Computed values

compound, symmetry, system, theory, remark, result
"a stack of α-In2Se3-type In2S3 (fourfold side up), α-In2Se3-type In2S3 (fourfold side down) and α-In2Se3-type In2S3 (fourfold side down) (bottom to top) in AcBbA BcCaB CaAbC stacking", -, "sites lettered from the bottom, anions in capitals", LDA, "not checked against measurements; rough, as the gap is nearly or fully closed; the LDA lacks long-range dispersion", interlayer binding energy (per interface) 9.82 meV/Å²
oxygen-assisted activation H2* + O* → OH* + H* on Ru(10-15) precovered with 8.9 O per nm², -, 1.35 nm² cell, harmonic transition-state theory on r²SCAN+rVV10//rev-vdW-DF2, "the same calculation in rev-vdW-DF2 missed its lab check on clean surfaces' barriers; the layer rearranges into a higher form than its reference, and a lower one may exist; the search may have missed a lower arrangement of the layer", "log10 of the forward rate constant in s⁻¹ (200 °C, per site at unit coverages) 8.7; log10 of the forward rate constant in s⁻¹ (300 °C, per site at unit coverages) 9.3; log10 of the forward rate constant in s⁻¹ (400 °C, per site at unit coverages) 9.8; log10 of the backward rate constant in s⁻¹ (300 °C, per site at unit coverages) 2.6"
the gas-phase reaction ZrCp(OMe)3 → ZrCp(OMe)2 + OMe, -, -, a collision-limit estimate on CCSD(T)//PBE0-D3(BJ), not checked against measurements, log10 of an upper bound on the high-pressure rate constant in s⁻¹ (200 °C) -29.9; log10 of an upper bound on the high-pressure rate constant in s⁻¹ (300 °C) -21.2; log10 of an upper bound on the high-pressure rate constant in s⁻¹ (400 °C) -15.1
gallium mononitride, -, "(Al_Ga + Va_Ga) complex, charge 0, spin 3/2, about Cs symmetry, nucleus: Ga with 4 N at 1.91 to 1.96 Å, 3.83 Å from the atom with the most spin, mean of 2 alike", HSE06, the isotropic part lacks core polarization, principal ⁶⁹Ga hyperfine value (smallest in size) -29.8 MHz; principal ⁶⁹Ga hyperfine value (middle in size) -30.6 MHz; principal ⁶⁹Ga hyperfine value (largest in size) -31.3 MHz
clean TiN(100) surface after uptake of 8.4 Cl atoms/nm², -, "reaction HCl(g) → Cl(surface) + 1/2 H2(g), 0.71 nm² cell", RPBE//r²SCAN+rVV10, not checked against measurements, mean reaction energy (from zero up to this coverage) -0.72 eV
As-site-doped InAs (F-43m) with 5.6×10²⁰ Se atoms per cm³ (3.12% of that sublattice), -, "periodic array of neutral dopants, at the undoped r2SCAN+rVV10 lattice, no spin-orbit coupling", LAK on r²SCAN geometries, not checked against measurements, shift of the valence band edge on doping (aligned at the host's cores) -0.064 eV; spectral weight kept by the valence band edge 98 %; share of the valence band edge on Se 1.3 %; shift of the conduction band edge on doping (aligned at the host's cores) -0.080 eV; spectral weight kept by the conduction band edge 99 %; share of the conduction band edge on Se 1.4 %
substitutional Cu atom in the top layer of Mo(100), -, -, rev-vdW-DF2, "this method missed its lab check on pure metals; run without spin, though it may be magnetic", "substitution energy (Cu taken from solid Cu, Mo returned to solid Mo) -0.63 eV; segregation energy (from the like site 4.6 Å deep, negative if this site is favored) -1.92 eV"
trigonal divanadium nitride, P-31m, "H diffusing interstitially, no tunneling, in the fastest direction, within the (001) plane", PBEsol + harmonic transition-state theory on rescaled r²SCAN geometries and vibrations, not checked against measurements; reaching this path from the most stable site may cost more, log10 of the diffusivity in m²/s (100 °C) -16.7; log10 of the diffusivity in m²/s (400 °C) -12.0; log10 of the diffusivity in m²/s (800 °C) -9.9; activation energy of diffusion (Arrhenius slope at 400 °C) 0.77 eV; log10 of the diffusion prefactor D0 in m²/s (400 °C) -6.3
amorphous InGaZnO4, -, "O atom (bonded to 3 In at 2.02 to 2.21 Å), defect-free, quenched sample 4", LAK on r²SCAN geometries, such values missed their lab check; a learned potential made the glass, quadrupole coupling C_Q of ¹⁷O 4.96 MHz
orthorhombic V3GeC, Cmcm, "r2SCAN structure, axes a < c < b", LAK, -, ballistic conductance per area (across the (001) plane) 0.608 ×10¹⁵ S/m²; ballistic conductance per area (across the (100) plane) 0.352 ×10¹⁵ S/m²; ballistic conductance per area (across the (010) plane) 0.384 ×10¹⁵ S/m²; ballistic conductance per area (across the (110) plane) 0.356 ×10¹⁵ S/m²; ballistic conductance per area (across the (101) plane) 0.430 ×10¹⁵ S/m²; ballistic conductance per area (across the (011) plane) 0.581 ×10¹⁵ S/m²
monoclinic hafnium(IV) oxide, P2_1/c, "Ru_i defect, in its lowest form at each charge", r²SCAN, not checked against measurements, relaxation volume (charge 0) 11.8 Å³; slope of the formation energy with tensile biaxial strain in the (001) plane (charge 0) -236 meV/%; slope of the formation energy with tensile strain under uniaxial stress along [100] (charge 0) -185 meV/%
a free-standing (100) film of 4 cation layers cut from polar orthorhombic (Pca21) ZrO2, -, "polar axis c, with 2 H2O taken up on each face per 26 Å² cell", one-shot HSE06 on r²SCAN+rVV10 orbitals and geometries, not checked against measurements; sensitive to the arrangement of H; the k-mesh can miss a band edge, "electron affinity (from the bulk band edge, mean of both faces) 1.42 eV"
hydrogen-terminated silicon (110) with one Si-H bond per top-layer atom, -, "etch step (*Si)(*SiH)2SiH + HF(g) + H2O(g) → (*SiH)2SiHF + *SiH + H2O(g) (HF breaking the Si-Si back bond, with H2O as the proton's relay), 1.25 nm² cell", HSE06-D3(BJ)//r²SCAN+rVV10 with a CCSD(T) cluster correction, not checked against measurements, "co-adsorption energy of both molecules before reaction (negative if bound) -0.58 eV; reaction energy (from the separated reactants to the separated products) -0.56 eV; reaction energy (from the separated reactants to the adsorbed products, before desorption) -0.75 eV; desorption energy of the gaseous product 0.20 eV"
bare Cu(111), -, "surface Cu atom (bonded to 9 Cu, and to C and Al of the adsorbate; 0.3 Å above the adsorbate-free surface's top heavy atom) beside intact adsorbed AlEt3, coverage 1.14 per nm²", RPBE ΔSCF on r²SCAN+rVV10 geometries, "its lab check passed, but had no case like this", "core-level Cu 2p3/2 binding energy (from the Fermi level, calibrated to one measured line) 932.78 eV; core-level Cu 2p3/2 binding-energy shift (relative to the substrate's own line) -0.03 eV"
"HfCl4 on hydroxylated wz-ZnO(10-10) (3.0 terminal OH, 3.0 bridging OH, 3.0 H2O per nm²)", -, "coverage 0.75 per nm², intact", r²SCAN+rVV10, a bond of the surface opens, net Bader charge on the adsorbate -0.12 e; vacuum level shift on adsorption 1.13 eV
cubic Y-Ru-Cd compound Y4RuCd, F-43m, r2SCAN structure, LAK + Boltzmann transport with a constant mean free path, not checked against measurements, "transverse orbital magnetoresistance Δρ/ρ (averaged over three axes, with field times mean free path at 100 T nm) 7.4 %; transverse orbital magnetoresistance Δρ/ρ (averaged over three axes, with field times mean free path at 1000 T nm) 180 %; longitudinal orbital magnetoresistance Δρ/ρ (averaged over three axes, with field times mean free path at 100 T nm) 3.1 %; longitudinal orbital magnetoresistance Δρ/ρ (averaged over three axes, with field times mean free path at 1000 T nm) 27 %"
cyclo-[CH2CH2CH2CH2CHCH] on Si-terminated Mo5Si3(110), -, -, optB88-vdW//rev-vdW-DF2, the same calculation in rev-vdW-DF2 missed its lab check on binding energies, harmonic free energy of adsorption at 10 Pa (200 °C) -0.08 eV; harmonic free energy of adsorption at 10 Pa (300 °C) 0.20 eV; harmonic free energy of adsorption at 10 Pa (400 °C) 0.48 eV
excess Rh atom in non-crystalline InGaZnO4, -, "charge +3, Fermi level at mid-gap, mean over cells' lowest sites", DD-PBE0 on r²SCAN geometries, not checked against measurements; a learned potential made the glass, solution energy (against a free Rh atom) -5.96 eV
amorphous indium zinc oxide with an atomic In:Zn ratio of 1:1, -, "In atom (bonded to 6 O at 2.14 to 2.28 Å), defect-free, quenched sample 4", r²SCAN, "such values missed their lab check, which had only other elements; a learned potential made the glass", quadrupole coupling C_Q of ¹¹⁵In 128 MHz; field-gradient asymmetry η 0.52
nitrogen substituting for oxygen in amorphous indium gallium zinc oxide (In:Ga:Zn = 4:2:3), -, "at an O site originally bonded to Ga at 1.83 Å, Zn at 2.03 Å, In at 2.18 Å", r²SCAN, "a learned potential made the glass; not checked against measurements, and a related check on crystals missed; one site in one model", transition level above valence band (+1/-1) 0.64 eV
monoclinic HfO2(010) film with W(110) top and bottom electrodes and 5.6 × 10¹⁴ cm⁻² of extra oxygen, -, "O atom (bonded to 1 Al at 1.87 Å, 2 Hf at 2.06 to 2.15 Å and 1 W at 2.59 Å; bonded to the added Al; 1.7 Å into the monoclinic HfO2(010) from the electrode's outer plane) at Al on W's site (in the electrode's outer plane) in a stack", r²SCAN ΔSCF, atoms' shifts narrowly missed their lab check; one small model of the interface; the shift's zero is unsure by a few tenths of an eV, core-level O 1s binding-energy shift (relative to the mean line 3 to 5.5 Å from the metal in the monoclinic HfO2(010) without the defect) -0.25 eV
orthorhombic Ni-Al compound Ni5Al3, Cmmm, "substitutional Cl (Cl_Ni) in the off-centre configuration, the 4h Ni site, with the a axis shorter than b", RPBE + defect scattering theory, not checked against measurements, residual resistivity in the dilute limit (averaged over directions) 40.9 μΩ cm per at.%
bare tungsten(110), -, "(cyclopentadienyl)tris(dimethylamido)hafnium adsorbed on a full inhibitor layer of benzenethiol (bound by PhSH → C6H5* + S* + ½ H2; 2.0 per nm²), less one molecule per cell,, 1.48 nm² cell", transition-state theory on r²SCAN+rVV10, not checked against measurements; with estimated vibrations, Arrhenius activation energy of molecular desorption (250 °C) 1.86 eV; log10 of the prefactor of molecular desorption in s⁻¹ (250 °C) 24.0; log10 of the rate constant of molecular desorption in s⁻¹ (150 °C) 1.8; log10 of the rate constant of molecular desorption in s⁻¹ (250 °C) 6.0; log10 of the rate constant of molecular desorption in s⁻¹ (350 °C) 8.9
H at an interstitial site in amorphous In-Ga-Zn oxide (In:Ga:Zn = 1:2:1 at. ratio), -, "charge +1, as a hydroxyl whose O is bonded to Ga at 1.94 Å, In at 2.13 Å, with the next O 1.76 Å from H", r²SCAN, a learned potential made the glass; this method's wavenumbers just missed their lab check, harmonic O-H stretch wavenumber 3460 cm-1; O-H bond length 0.977 Å; Bader charge of H 0.60 e
Rh vacancy on the Al/Rh-terminated (211) surface of CsCl-type RhAl, -, ideal cut, r²SCAN, not checked against measurements; uses lower magnetic states in which it wasn't relaxed; this ideal face wouldn't be stable in equilibrium, Vineyard attempt frequency (across [01-1]) 210 THz; magnitude of the saddle's imaginary frequency (across [01-1]) 1.8 THz
Si-terminated (112) slab of tetragonal MoSi2 with Ni substituted at one Si site 0.5 Å below the surface, -, -, BEEF-vdW on rescaled rev-vdW-DF2 geometries, "the same calculation in rev-vdW-DF2 missed its lab check on pure metals; metastable, as a structure with a displaced host atom lies lower", "substitution energy (Ni taken from ferromagnetic solid Ni, Si returned to solid Si) 0.19 eV; segregation energy (from the like site 4.4 Å deep, negative if this site is favored) -1.56 eV"
zinc blende Al0.67Sc0.33N with Hf on 6.25% of the cation sites and compensating vacancies on 2.08% of the cation sites, -, "stress-free, one quasi-random Al28Sc16Hf3N48 cell", LDA, not checked against measurements, energy relative to the wurtzite phase 146.5 meV per formula unit
AlHI_ad → AlH_ad + I_ad on Al-terminated γ-TiAl (110), -, -, RPBE//rev-vdW-DF2, -, activation barrier from the adsorbed reactant 0.20 eV
gaseous Si2, -, name: disilicon, binary-encounter-Bethe (BEB) theory on Hartree-Fock orbitals with an ωB97M-V threshold, -, peak total electron-impact ionization cross section 9.08 Å²
gas-phase reaction [GaH2I]2 → 2 GaH2I, -, -, a collision-limit estimate on r²SCAN-D4//PBE0-D3(BJ), not checked against measurements, log10 of an upper bound on the high-pressure rate constant in s⁻¹ (200 °C) 7.2; log10 of an upper bound on the high-pressure rate constant in s⁻¹ (300 °C) 9.0; log10 of an upper bound on the high-pressure rate constant in s⁻¹ (400 °C) 10.3
amorphous Al2O3 surface with an OH density of 7.2 nm⁻², -, "benzaldehyde adsorbed, 1.11 nm² cell", HSE06-D3(BJ)//r²SCAN+rVV10, not checked against measurements; one patch of a glass that a learned potential made; the slab has a lower form, molecular adsorption energy (negative if bound) -1.21 eV
a-Si3N4 with 4.3 NH2/nm² and 4.3 NH/nm², -, "reaction N-H* + Hf(NMe2)4 → N-Hf(NMe2)3* + HNMe2 (Hf(NMe2)4 = tetrakis(dimethylamido)hafnium) at a full inhibitor layer of butanal (bound by butanal → C4H8O*; 0.9 per nm²), 1.16 nm² cell", rev-vdW-DF2//r²SCAN+rVV10, not checked against measurements; its edge-sharing tetrahedra may be unusually reactive; one patch of a glass that a learned potential made; the slab has a lower form, "transition-state energy (relative to the separated reactants) -0.60 eV; activation barrier (from the adsorbed state) 0.25 eV; shift of the transition-state energy by the inhibitor (inhibited less uninhibited surface, each at its best site) 0.03 eV; reaction energy (from the separated reactants to the adsorbed products) -0.71 eV; reaction energy (from the separated reactants to the separated products) -0.80 eV"